Calculations on IrRuZnGa (F-43m) (-2% biaxial strain in the (110) plane) with OFR2 yield a density of states within about 0.2 eV of the Fermi level of 0.903 states/eV per atom and a mean Fermi velocity of 4.426 10⁵ m/s. With DFT (PBEsol), we obtain for tetragonal Mn2FePtPd2 (No. 99) (remark: not the ground state) a density of states within about 0.2 eV of the Fermi level of 0.603 states/eV per atom, a spin polarisation near the Fermi level of -47.48 % and a largest spin moment on one atom of 3.789 μB. With r2SCAN+rVV10+SOC, we obtain for cubic TiIrCu4 (No. 216) (under biaxial strain of +2.4% in the (001) plane, other dimensions fixed) a density of states within about 0.2 eV of the Fermi level of 0.809 states/eV per atom, an energy relative to the unstrained cell of 19.65 meV/atom and a mean in-plane stress, positive in tension of 9.997 GPa. With DFT (PBEsol), we obtain for cubic BaCuAlH6 (No. 216) a density of states within about 0.2 eV of the Fermi level of 0.087 states/eV per atom. Calculations on BaVMnP2 (I-4m2) (-2.25% biaxial strain in the (001) plane, other dimensions held) with HSE06 hybrid DFT (remark: doubtful) yield a density of states within about 0.2 eV of the Fermi level of 0.175 states/eV per atom, a spin polarisation near the Fermi level of -81.59 % and a largest spin moment on one atom of 3.681 μB. Calculations on rhombohedral PbSnZn2Se4 (No. 160) with DFT-LDA yield a density of states within about 0.2 eV of the Fermi level of 0.075 states/eV per atom. Calculations on tetragonal InAu2Sb (No. 123) (-0.5% uniaxial strain parallel to [100]) with DFT (PBEsol) yield a density of states within about 0.2 eV of the Fermi level of 0.394 states/eV per atom and a mean Fermi velocity of 10.63 10⁵ m/s. Calculations on HfFe4Zn2Ge (P4/mmm) with r2SCAN meta-GGA yield a density of states within about 0.2 eV of the Fermi level of 0.711 states/eV per atom, a spin polarisation near the Fermi level of -54.49 %, an elastic constant C11 of 231.2 GPa, an elastic constant C12 of 0.59 GPa, an elastic constant C13 of 102.6 GPa and an elastic constant C33 of 187.4 GPa. Calculations on hexagonal CN (No. 187) with DFT-LDA yield a density of states within about 0.2 eV of the Fermi level of 0.166 states/eV per atom and a mean Fermi velocity of 12.37 10⁵ m/s. Calculations on tetragonal BaLaTi2O6 (No. 123) (under 15 GPa pressure) with DFT (PBEsol) yield a density of states within about 0.2 eV of the Fermi level of 0.236 states/eV per atom. With DFT (PBEsol), we obtain for orthorhombic Ti5Al (No. 65) ((001) biaxial strain, ε = -0.8%) (remark: doubtful: the average over energy may be far from the value at the Fermi level itself, and can even change the other way) a density of states within about 0.2 eV of the Fermi level of 1.261 states/eV per atom. With DFT (PBEsol), we obtain for monoclinic Ba2InSbP (No. 11) (under 1 GPa pressure) a density of states within about 0.2 eV of the Fermi level of 0.484 states/eV per atom.